{"compound": "trigonal Zr₄Al₂CN", "space_group": "No. 164", "system": "Hf_Zr (next to 3 N), 1 in 16", "method": "PBE", "density of states within about 0.4 eV of the Fermi level [states/eV per atom]": 0.374}